First-principles data

compound, system, functional, remark, potential energy (relative to the slab at rest and the projectile far away) [eV]
clean Si(100)-p(2×2) asymmetric-dimer surface after addition of 10.2 Cl/nm², "one impact of a neutral 5 eV H atom, polar angle 0°, aim 0.1 Å from highest Si, trajectory clearing Cl at 1.0 Å above the top by 1.85 Å and Si at the top by 0.10 Å, T_slab = 0 K, at F_max on the projectile", r2SCAN, "not checked against measurements; one trajectory, not a mean", 4.74
ML MoS2, "one impact of a neutral 25 eV O atom, 0 K slab, normal-incidence trajectory whose line lies 1.44 Å and 1.89 Å from two S atoms at the top, taken at the projectile's force maximum", r2SCAN+rVV10 on r2SCAN geometries, "not checked against measurements; one trajectory, not a mean", 3.99
restructured bare β-Si3N4(0001) surface, "one impact of a neutral 25 eV Ne atom, incidence along the surface normal, lateral distance 1.78 Å to the N atom 0.8 Å below the top and 0.46 Å to the Si atom 1.9 Å below the top, slab temperature 0 K, at peak projectile force", r2SCAN, "not checked against measurements; one trajectory, not a mean", 15.20
clean m-HfO2(-111), "one impact of a neutral 50 eV Xe atom, incidence along the normal, b = 1.69 Å to O at the top and b = 0.10 Å to Hf at depth 0.9 Å below the top, aimed 0.1 Å from the highest Hf atom, slab at 0 K, when the force on the projectile is greatest", r2SCAN+rVV10 on r2SCAN geometries, "not checked against measurements; one trajectory, not a mean", 31.14
free h-BN monolayer in vacuum, "one impact of a neutral 50 eV Ar atom, incident at 75° from the normal, on a line that passes 1.75 Å from N at the top and 1.78 Å from B at the top, slab at 0 K, at the moment of the greatest force on the projectile", r2SCAN, "not checked against measurements; one trajectory, not a mean", 2.91
clean amorphous InGaZnO4 surface, "one impact of a neutral 25 eV H atom, incidence along the normal, b = 1.69 Å to O at the top and b = 0.10 Å to In at depth 1.2 Å below the top, aimed 0.1 Å from the highest In atom, slab at 0 K, when the force on the projectile is greatest", PBEsol on r2SCAN geometries, "not checked against measurements; the pseudopotentials make the closest collision's repulsion too high; one trajectory, not a mean; a learned potential made the glass", 24.16
bare p(2×2)-reconstructed Si0.5Ge0.5(100) surface with buckled dimers, "one impact of a neutral 5 eV H atom, incident along the normal, aimed at a point 0.1 Å from the highest Si atom, on a line that passes 0.10 Å from Si 0.9 Å below the top and 1.97 Å from Ge 3.1 Å below the top, slab at 0 K, at the moment of the greatest force on the projectile", RPBE on r2SCAN geometries, "not checked against measurements; one trajectory, not a mean", 4.93
clean W(110) surface, "one impact of a neutral 5 eV H atom, 0 K slab, normal-incidence trajectory whose line lies 0.87 Å from one W at the top and 0.84 Å from another W 2.1 Å under the top, taken at the projectile's force maximum", r2SCAN+rVV10 on r2SCAN geometries, "not checked against measurements; one trajectory, not a mean; leaves out the loss to the electrons, which may be larger", 1.33